Computed values

GGA-PBEsol predicts that orthorhombic antipolar ZrO2 (space group No. 61, Pbca) containing lanthanum on 6.25% of its cation sites and charge-balancing oxygen vacancies on 1.56% of its O sites (+3% biaxial strain relative to the polar phase's (111) plane, lowest-energy orientation for this phase, one Zr30La2O63 SQS cell) (remark: not checked against measurements) has an energy relative to the monoclinic film of 31.9 meV per formula unit.
GGA-PBEsol gives orthorhombic antipolar ZrO2 (space group No. 61, Pbca) containing calcium on 6.25% of its cation sites and charge-balancing oxygen vacancies on 3.12% of its O sites (-2% biaxial strain relative to the polar phase's (001) plane, lowest-energy orientation for this phase, one Zr30Ca2O62 SQS cell) (remark: not checked against measurements; the monoclinic phase is strongly distorted) an energy relative to the monoclinic film of -29.1 meV per formula unit.
HSE06 on r2SCAN+rVV10 geometries gives tetragonal (P42/nmc) ZrO2 with Al on 6.25% of the cation sites and Ta on 6.25% of the cation sites (clamped to the polar phase's (001) plane at +2% biaxial strain, in its own lowest orientation, one quasi-random Zr28Al2Ta2O64 cell) (remark: the same calculation in r2SCAN+rVV10 missed its lab check; the tetragonal cell is distorted, and is tetragonal only on average) an energy relative to the monoclinic film of 75.7 meV per formula unit.
HSE06 on r2SCAN+rVV10 geometries predicts that Pca2₁ ZrO2 with 12.5% Al on cation sites, compensated by vacancies on 3.12% of O sites (+2% biaxial strain relative to the polar phase's (001) plane, lowest-energy orientation for this phase, one Zr28Al4O62 SQS cell) (remark: not checked against measurements; the best-oriented polar phase is strongly distorted) has an energy relative to the monoclinic film of 45.2 meV per formula unit.